Calculations on the reaction Si-H* + TiBr4 → Si-Br* + TiHBr3 on Si(100) (2×1) reconstructed surface with every dimer atom capped by one H (1.18 nm² periodic slab model) with r²SCAN+rVV10 (remark: not checked against measurements) yield a ΔE, separated reactants → adsorbed products of 0.56 eV, an E(separated products) − E(separated reactants) of 1.01 eV and a byproduct desorption energy, E_des of 0.45 eV.
With HSE06-D3(BJ)//r²SCAN+rVV10, we obtain for the reaction O-[C4H12NSi]* + MoO2Cl2 → O-MoOCl2(O[C4H12NSi])* at a full inhibitor layer of bis(dimethylamino)dimethylsilane (bound by SiMe2(NMe2)2 + H* → SiC4H12N* + C2H7N; 2.1 per nm²), less one molecule per cell, on OH-terminated amorphous SiO2 (4.1 OH nm⁻²) (1.45 nm² periodic slab model) (remark: not checked against measurements; one patch of a glass that a learned potential made; the reference layer relaxed to a lower form; the slab has a lower form) a ΔE, separated reactants → adsorbed products of -0.39 eV.
With r²SCAN+rVV10//rev-vdW-DF2, we obtain for SiBr2Cl_ads → SiBrCl_ads + Br_ads on silicon-terminated tetragonal WSi2(112) (remark: not checked against measurements) a ΔrE for separately adsorbed species of -0.54 eV.
Calculations on the reaction Ta(NH2)Cl3* → Ta(NH)Cl3* + H* on N-terminated ε-TaN(10-11) with optB88-vdW//rev-vdW-DF2 (remark: this method puts whole depositions too far uphill) yield a ΔrE for separately adsorbed species of -1.11 eV.
With r²SCAN+rVV10, we obtain for the reaction [C6H6N]* + HfCp2Cl2 → Cl* + [C6H6N]Hf(C5H5)2Cl (HfCp2Cl2 = dichlorobis(cyclopentadienyl)hafnium) at a full inhibitor layer of aniline (bound by aniline → C6H6N* + ½ H2; 5.4 per nm²) on bare Cu(111) (1.48 nm² cell) (remark: not checked against measurements; a surface atom is drawn up, over an unknown barrier) a ΔE, separated reactants → adsorbed products of 0.84 eV and an E(separated products) − E(separated reactants) of 2.02 eV.
Calculations on the reaction Hf(NMe2)4 → C8H23HfN4* + H* (by C-H scission; Hf(NMe2)4 = tetrakis(dimethylamido)hafnium) at a full inhibitor layer of butanethiol (bound by BuSH → C4H9* + S* + ½ H2; 2.7 per nm²), less one molecule per cell, on W(110) (clean surface) (1.48 nm² periodic slab model) with r²SCAN+rVV10 (remark: not checked against measurements) yield a ΔE, separated reactants → adsorbed products of -1.38 eV.
Calculations on the formation of Mo(NH2)* and HI* from Mo(NH2)(HI)* on the Mo/N-terminated (001) facet of β-phase Mo2N with r²SCAN+rVV10//rev-vdW-DF2 (remark: this method puts whole depositions too far uphill) yield a ΔrE for separately adsorbed species of 0.12 eV.
Calculations on the reaction F* + SiMe3(NMe2) → NMe2* + SiMe3F (SiMe3(NMe2) = (dimethylamino)trimethylsilane) on fluorine-functionalized amorphous HfO2 at a coverage of 6.7 F/nm² (1.19 nm² periodic slab model) with HSE06-D3(BJ)//r²SCAN+rVV10 (remark: not checked against measurements; one patch of a glass that a learned potential made; the slab has a lower form) yield a ΔE, separated reactants → adsorbed products of -0.50 eV, an E(separated products) − E(separated reactants) of -0.02 eV and a byproduct desorption energy, E_des of 0.48 eV.
Calculations on the reaction SiH3* + H* → SiH2* + H2(g) (elimination from an adsorbed fragment; the group's H leaves with the other site's H) at neighbouring atoms of two dimers in one row (Ge-SiH3 and Ge-H) on 2×1-reconstructed Ge(001), otherwise H-terminated (2.56 nm² simulation cell) with r²SCAN+rVV10 (remark: not checked against measurements; the path's product lies well above the lowest) yield a reaction energy with products at infinite separation of 2.14 eV, a pre-desorption reaction energy (to adsorbed products) of 2.09 eV and an E_des (product) of 0.05 eV.
With optB88-vdW//rev-vdW-DF2, we obtain for the dissociation of adsorbed CH2CH into adsorbed CH2C and H on the N/Ti-terminated TiN(100) surface (remark: not checked against measurements) a ΔrE for separately adsorbed species of 0.88 eV.
With optB88-vdW//rev-vdW-DF2, we obtain for SiH2CH2CHCH2* → CH2CHCH2* + SiH2* over Ni-terminated δ-Ni2Si (100) (b < a < c) (remark: not checked against measurements) a ΔrE for separately adsorbed species of 0.45 eV.
With RPBE//rev-vdW-DF2, we obtain for the reaction SiHCl* → SiH* + Cl* on Ni/Si-terminated NiSi(111) (remark: not checked against measurements) a ΔrE for separately adsorbed species of -0.81 eV.
With RPBE//rev-vdW-DF2, we obtain for scission of surface-bound RuO(C6H6) into surface-bound RuO and C6H6 on Ru(10-15) (remark: this method puts whole depositions too far uphill; a bond is so stretched that an adsorbate may be little more than its pieces) a ΔrE for separately adsorbed species of -0.37 eV.
Calculations on the reaction CH2CH(CH)O* → CH2CH(C)O* + H* on Mo(321) with optB88-vdW//rev-vdW-DF2 (remark: not checked against measurements) yield a ΔrE for separately adsorbed species of -0.65 eV.
Calculations on the reaction OH* + EtSH → SEt* + H2O (surface group's replacement) on α-phase Al2O3(0001) surface after hydroxylation, with an areal density of bridging OH of 15.3 nm⁻² (1.37 nm² simulation cell) with RPBE//r²SCAN+rVV10 (remark: not checked against measurements; the product isn't quite the equation's) yield an E(separated products) − E(separated reactants) of 1.88 eV, a pre-desorption reaction energy, from separated reactants to adsorbed products of 1.66 eV and an E_des (product) of 0.22 eV.
Calculations on the reaction Hf(NMe2)4 → Hf(NMe2)3* + NMe2* (Hf(NMe2)4 = tetrakis(dimethylamido)hafnium) on amorphous MoO3 with 4.1 × 10¹⁴ OH/cm² (model of Mo native oxide) (1.46 nm² periodic slab model) with optB88-vdW//r²SCAN+rVV10 (remark: not checked against measurements; one patch of a glass that a learned potential made) yield a ΔE, separated reactants → adsorbed products of -3.20 eV.
With RPBE//rev-vdW-DF2, we obtain for the reaction Ni(dmap)2* → Ni(CH3N(CH2)CH2CH(CH3)O)(dmap)* + H* on Ni(111) (dmap: 1-dimethylamino-2-propoxide) (remark: this method puts whole depositions too far uphill) a ΔrE for separately adsorbed species of 0.20 eV.
With HSE06-D3(BJ)//r²SCAN+rVV10, we obtain for the reaction N-H* + MoCl5 → N-MoCl4* + HCl at a full inhibitor layer of butanoic acid (bound by nPrCOOH + NH2* → C4H7O2* + NH3; 4.3 per nm²) on a-Si3N4 surface bearing 4.3 NH2 groups and 4.3 NH groups per nm² (1.16 nm² periodic slab model) (remark: not checked against measurements; its edge-sharing tetrahedra may be unusually reactive; one patch of a glass that a learned potential made; the separated products may be too high; the slab has a lower form) an E(separated products) − E(separated reactants) of -0.40 eV.
Calculations on the reaction CH2N* → CH2* + N* on Ir(111) with rev-vdW-DF2 (remark: not checked against measurements) yield a ΔrE for separately adsorbed species of 0.13 eV.
With rev-vdW-DF2, we obtain for the reaction Al(CH3)2BrCl* + TaBr4* → Ta(CH3)Br4* + Al(CH3)BrCl* on Al-terminated Al3Ta(110) (remark: this method puts whole depositions too far uphill) a ΔrE for separately adsorbed species of 0.51 eV.
Calculations on the bond scission of adsorbed CH3C(CH)N that gives CH3C(C)N* and H* on cobalt (0001) with RPBE//rev-vdW-DF2 (remark: not checked against measurements) yield a ΔrE for separately adsorbed species of 0.13 eV.
Calculations on the fragmentation of COH* into surface-bound OH and C on the silicon/titanium-terminated (131) plane of C54 TiSi2 (unit cell with a < b < c) with RPBE//rev-vdW-DF2 (remark: not checked against measurements; the surface itself rearranges) yield a ΔrE for separately adsorbed species of -1.26 eV.
Calculations on the reaction [C4H9S]* + MoO2Cl2 → Cl* + [C4H9S]MoO2Cl at a full inhibitor layer of butanethiol (bound by BuSH + OH* → C4H9S* + H2O; 4.1 per nm²), less one molecule per cell, on amorphous WO3 with 4.1 OH/nm² (model of the native oxide on W) (1.46 nm² periodic slab model) with r²SCAN+rVV10 (remark: not checked against measurements; in the adsorbed product the ligand only bridges to the surface; one patch of a glass that a learned potential made; other bonds change too) yield a ΔE, separated reactants → adsorbed products of -0.18 eV.
Calculations on the dissociation of CCHC* into CCC* and H* on the Si-terminated TiSi(210) surface (lattice parameters b < c < a) with rev-vdW-DF2 (remark: not checked against measurements) yield a ΔrE for separately adsorbed species of 0.56 eV.